Computed values

compound; system; functional; remark; result
Si–N bond scission by NH4⁺/HF2⁻ in water for the Si(NHSiH3)2(OH)-NHSiH3 cluster model of silicon nitride; associative reaction path, 1 M etchant as a preformed complex, 3 added explicit waters; r2SCAN-D4/SMD//B3LYP-D4; this method missed its lab check; "Gibbs free energy of the reactant complex relative to the separated reactants at 25 °C 26.9 kJ mol⁻¹; G(TS1) − G(separated reactants) for Si–F formation at 25 °C 51.9 kJ mol⁻¹; G(adduct intermediate) − G(separated reactants) at 25 °C -4.0 kJ mol⁻¹; free energy of the second transition state (Si–N bond breaking) relative to the isolated reactants at 25 °C 3.8 kJ mol⁻¹; Gibbs free energy of the product complex relative to the separated reactants at 25 °C -37.6 kJ mol⁻¹"
aqueous cleavage of the Ga-O bond of Ga(OH)2(H2O)-OSn(OH)3 (a cluster model of an oxide of In, Ga, Zn or Sn, such as IGZO or ITO) by H2O2 (keeping its O-O bond); microsolvated by 3 extra waters, 1 mol/L etchant, metal binds the entering ligand first; ωB97M-V/C-PCM//B3LYP-D4; "this method missed its lab check; includes the metal's uptake of water; the metal may hold too few waters; forms with a further bridge, which can be much lower, were left out"; "Gibbs free energy of the reactant complex relative to the separated reactants at 25 °C -58.0 kJ mol⁻¹; Gibbs free energy of the first transition state (Ga-O bond formation and H transfer) relative to the separated reactants at 25 °C -30.7 kJ mol⁻¹; ΔG(separated reactants → intermediate) at 25 °C, with the bond still intact and a new ligand other than water on the metal -70.9 kJ mol⁻¹; free energy of the second transition state (Ga–O bond breaking) relative to the isolated reactants at 25 °C -4.1 kJ mol⁻¹; Gibbs free energy of the product complex relative to the separated reactants at 25 °C -27.7 kJ mol⁻¹"
Si–N bond cleavage in the silicon oxynitride cluster model Si(OSiH3)2(OH)-NHSiH3 by HF together with H3O⁺ in aqueous solution; associative reaction path, 1 M etchant as a preformed complex, 3 added explicit waters; ωB97M-V/C-PCM//B3LYP-D4; this method missed its lab check; "Gibbs free energy of the reactant complex relative to the separated reactants at 25 °C 9.2 kJ mol⁻¹; Gibbs free energy of the first transition state (Si-F bond formation and H transfer) relative to the separated reactants at 25 °C 23.1 kJ mol⁻¹; G(adduct intermediate) − G(separated reactants) at 25 °C -6.6 kJ mol⁻¹; free energy of the second transition state (Si–N bond breaking) relative to the isolated reactants at 25 °C 6.9 kJ mol⁻¹; Gibbs free energy of the product complex relative to the separated reactants at 25 °C -64.3 kJ mol⁻¹"
aqueous reaction of water with the SiCN model cluster Si(OH)3-NHCH3 that breaks the Si–N bond; microsolvated by 3 additional waters, in pure water, associative channel; ωB97M-V/C-PCM//B3LYP-D4; this method missed its lab check; "Gibbs free energy of the reactant complex relative to the separated reactants at 25 °C 13.2 kJ mol⁻¹; ΔG of the first intermediate (adduct) vs. separated reactants at 25 °C 52.3 kJ mol⁻¹; ΔG of the second intermediate vs. separated reactants (adduct, 25 °C) -10.8 kJ mol⁻¹; Gibbs free energy of TS3 (Si-N bond cleavage) relative to the separated reactants at 25 °C 0.2 kJ mol⁻¹; Gibbs free energy of the product complex relative to the separated reactants at 25 °C -31.6 kJ mol⁻¹"
reaction of HF with ScF2(H2O)–OSc(OH)2(H2O) (model compound for Sc2O3) that cleaves the Sc–O linkage in aqueous solution; microsolvated by 3 extra waters, 1 mol/L etchant, metal binds the entering ligand first; PBE0-D3(BJ)/SMD//B3LYP-D4; "this method missed its lab check; includes the metal's uptake of water; the metal may hold too few waters; forms with a further bridge, which can be much lower, were left out"; "Gibbs free energy of the reactant complex relative to the separated reactants at 25 °C -66.1 kJ mol⁻¹; G(TS1) − G(separated reactants) for Sc–F formation at 25 °C -45.5 kJ mol⁻¹; ΔG(separated reactants → intermediate) at 25 °C, with the bond still intact and a new ligand other than water on the metal -102.5 kJ mol⁻¹; Gibbs free energy of the product complex relative to the separated reactants at 25 °C -65.3 kJ mol⁻¹"
aqueous F⁻ etch step on SiN_x (cage cluster Si4(NH)6, Si-N bond broken at corner SiH-NH, other corners H-passivated); 1 M etchant, 3 more waters treated explicitly, associative channel; PBE0-D3(BJ)/SMD//B3LYP-D4; this method missed its lab check; "Gibbs free energy of the reactant complex relative to the separated reactants at 25 °C 23.7 kJ mol⁻¹; G(TS1) − G(separated reactants) for Si–F formation at 25 °C 51.4 kJ mol⁻¹; ΔG of the first intermediate (adduct) vs. separated reactants at 25 °C 31.1 kJ mol⁻¹; TS2 free energy referenced to the free reactants (H-transfer step, T = 25 °C) 41.0 kJ mol⁻¹; ΔG of the second intermediate vs. separated reactants (adduct, 25 °C) 33.7 kJ mol⁻¹; Gibbs free energy of the product complex relative to the separated reactants at 25 °C -46.0 kJ mol⁻¹"
the aqueous cleavage of the Si-N bond of SiF3-NHSiH3 (a cluster model of silicon nitride) by water (helped by H3PO4); 3 further explicit waters, etchant at 1 mol/L, associative path; ωB97M-V/C-PCM//B3LYP-D4; this method missed its lab check; "Gibbs free energy of the reactant complex relative to the separated reactants at 25 °C 23.8 kJ mol⁻¹; ΔG of the first intermediate (adduct) vs. separated reactants at 25 °C 18.7 kJ mol⁻¹; G(TS2, 2 H transfers) − G(separated reactants) at 25 °C 53.2 kJ mol⁻¹; ΔG of the second intermediate vs. separated reactants (adduct, 25 °C) -12.3 kJ mol⁻¹; free energy of the Si–O bond-forming transition state TS3 relative to the isolated reactants at 25 °C 3.5 kJ mol⁻¹; Gibbs free energy of the third intermediate (adduct) relative to the separated reactants at 25 °C -22.9 kJ mol⁻¹"
reaction of HCl with Si(GeH3)(OH)2–GeH3 (model compound for SiGe) that cleaves the Si–Ge linkage in aqueous solution; 1 M pre-complexed etchant, +3 explicit H2O, direct reaction, no adduct formed; r2SCAN-D4/SMD//B3LYP-D4; this method missed its lab check; "Gibbs free energy of the reactant complex relative to the separated reactants at 25 °C 9.5 kJ mol⁻¹; Gibbs energy at 25 °C of transition state 1 (Si–Cl formation with Si–Ge scission) with respect to the infinitely separated reactants 96.8 kJ mol⁻¹; ΔG of the intermediate vs. separated reactants (bond broken, new group bound to the center, 25 °C) 74.3 kJ mol⁻¹; G(TS2, 2 H transfers) − G(separated reactants) at 25 °C 68.7 kJ mol⁻¹; Gibbs free energy of the product complex relative to the separated reactants at 25 °C -47.0 kJ mol⁻¹"
aqueous SiH2(SiH3)–F + H3O⁺ acid hydrolysis reaction (Si–F cleavage, cluster model of Si following a halogen etch); 1 M etchant, 3 more waters treated explicitly, associative channel; DLPNO-CCSD(T)/CBS//B3LYP-D4 plus ωB97M-V/SMD solvation; "this method missed its lab check; probably too high, as the hydronium must stay beside the bond"; "Gibbs free energy of the reactant complex relative to the separated reactants at 25 °C 39.4 kJ mol⁻¹; G(adduct intermediate) − G(separated reactants) at 25 °C 52.9 kJ mol⁻¹; Gibbs free energy ΔG at 25 °C of the second transition state, in which the Si–F bond breaks and H is transferred, referenced to infinitely separated reactants 82.2 kJ mol⁻¹; Gibbs free energy of the product complex relative to the separated reactants at 25 °C 75.7 kJ mol⁻¹"
wet-etch step in which aqueous HF2⁻ breaks the Si-Ge bond of the SiGe cluster model SiH2(OH)-Ge(SiH3)3; 1 M etchant, 3 more waters treated explicitly, associative channel; ωB97M-V/C-PCM//B3LYP-D4; this method missed its lab check; "Gibbs free energy of the reactant complex relative to the separated reactants at 25 °C 22.9 kJ mol⁻¹; ΔG of the first intermediate (adduct) vs. separated reactants at 25 °C 26.0 kJ mol⁻¹; relative Gibbs energy ΔG of INT2 (bond cleaved, incoming group bound to the central atom, 25 °C, separated reactants as zero) -1.1 kJ mol⁻¹; G_rel of the 3rd TS (H transfer, T = 25 °C, zero at separated reactants) 19.9 kJ mol⁻¹; Gibbs free energy of the product complex relative to the separated reactants at 25 °C -75.8 kJ mol⁻¹"
hydrolytic cleavage of the silicon–oxygen bond of the low-k organosilicate model compound Si(CH3)2F-OSiH3 by H3O⁺ in aqueous acid; 1 M etchant, 3 more waters treated explicitly, associative channel; LC-ωPBE-D3(BJ)/SMD//B3LYP-D4; "this method missed its lab check; probably too high, as the hydronium must stay beside the bond"; "Gibbs free energy of the reactant complex relative to the separated reactants at 25 °C 34.9 kJ mol⁻¹; first transition-state Gibbs energy referenced to infinitely separated reactants (silicon–oxygen bond formation and 2 hydrogen transfers, 25 °C) 100.1 kJ mol⁻¹; Gibbs free energy of the product complex relative to the separated reactants at 25 °C 56.3 kJ mol⁻¹"
the aqueous cleavage of the Si-O bond of Si((CH2)3NH2)(OH)2-OSiH3 (a cluster model of a low-k film or a silane's monolayer) by F⁻; 3 further explicit waters, etchant at 1 mol/L, associative path; r2SCAN-D4/SMD//B3LYP-D4; this method missed its lab check; "Gibbs free energy of the reactant complex relative to the separated reactants at 25 °C 12.6 kJ mol⁻¹; G(TS1) − G(separated reactants) for Si–F formation at 25 °C 54.9 kJ mol⁻¹; G(adduct intermediate) − G(separated reactants) at 25 °C 48.1 kJ mol⁻¹; free energy of the second transition state (Si–O bond breaking) relative to the isolated reactants at 25 °C 67.5 kJ mol⁻¹; Gibbs free energy of the product complex relative to the separated reactants at 25 °C 24.7 kJ mol⁻¹"
H3PO4-assisted Si(NHSiH3)3-NH2 + H2O reaction (aqueous Si–N cleavage, silicon nitride cluster model); 1 M etchant, 3 more waters treated explicitly, associative channel; ωB97M-V/C-PCM//B3LYP-D4; this method missed its lab check; "Gibbs free energy of the reactant complex relative to the separated reactants at 25 °C -0.7 kJ mol⁻¹; G(TS1) − G(separated reactants) for Si–O formation at 25 °C 38.5 kJ mol⁻¹; ΔG of the first intermediate (adduct) vs. separated reactants at 25 °C -5.3 kJ mol⁻¹; G(TS2, 2 H transfers) − G(separated reactants) at 25 °C 31.2 kJ mol⁻¹; ΔG of the second intermediate vs. separated reactants (adduct, 25 °C) -6.7 kJ mol⁻¹; free energy of the Si–O bond-forming transition state TS3 relative to the isolated reactants at 25 °C 28.2 kJ mol⁻¹"
HF-assisted Si(OH)3-NH2 + H2O reaction (aqueous Si–N cleavage, silicon nitride cluster model); 1 M etchant, 3 more waters treated explicitly, associative channel; ωB97M-V/SMD//B3LYP-D4; this method missed its lab check; "Gibbs free energy of the reactant complex relative to the separated reactants at 25 °C 3.3 kJ mol⁻¹; G(TS1) − G(separated reactants) for Si–O formation at 25 °C 13.5 kJ mol⁻¹; G(adduct intermediate) − G(separated reactants) at 25 °C -3.0 kJ mol⁻¹; Gibbs free energy ΔG at 25 °C of the second transition state, in which the Si–N bond breaks and H is transferred, referenced to infinitely separated reactants 7.5 kJ mol⁻¹; Gibbs free energy of the product complex relative to the separated reactants at 25 °C -59.5 kJ mol⁻¹"
wet-etch reaction in which aqueous HF2⁻ breaks the Si-Si bond of silicon modeled as a SiH(SiH3)(OH)-SiH3 cluster; 1 M etchant, 3 more waters treated explicitly, associative channel; r2SCAN-D4/SMD//B3LYP-D4; this method missed its lab check; "Gibbs free energy of the reactant complex relative to the separated reactants at 25 °C 13.8 kJ mol⁻¹; first transition-state Gibbs energy referenced to infinitely separated reactants (silicon–fluorine bond formation and 2 hydrogen transfers, 25 °C) 46.9 kJ mol⁻¹; ΔG of the first intermediate (adduct) vs. separated reactants at 25 °C 35.7 kJ mol⁻¹; G(TS2) − G(separated reactants) for the Si–Si bond-breaking step at 25 °C 59.3 kJ mol⁻¹; relative Gibbs energy ΔG of INT2 (bond cleaved, incoming group bound to the central atom, 25 °C, separated reactants as zero) 56.2 kJ mol⁻¹; G(TS3, 2 H transfers) − ΣG(isolated reactants) at 25 °C 52.3 kJ mol⁻¹"
wet-chemical oxidation of SiGe by aqueous peracetic acid as modeled at the Si-H bond of the Si(GeH3)F2-H cluster; 3 extra explicit H2O, [etchant] = 1 M, multistep oxidation pathway; LC-ωPBE-D3(BJ)/SMD//B3LYP-D4; this method missed its lab check; "Gibbs free energy of the reactant complex relative to the separated reactants at 25 °C 24.1 kJ mol⁻¹; Gibbs free energy of the first transition state (Si-O bond formation and H transfer) relative to the separated reactants at 25 °C 30.6 kJ mol⁻¹; G(adduct intermediate) − G(separated reactants) at 25 °C 31.5 kJ mol⁻¹; G(TS2) − G(separated reactants) for H–O bond making, Si–H and O–O bond breaking and H transfer at 25 °C 89.5 kJ mol⁻¹; Gibbs free energy of the product complex relative to the separated reactants at 25 °C -442.1 kJ mol⁻¹"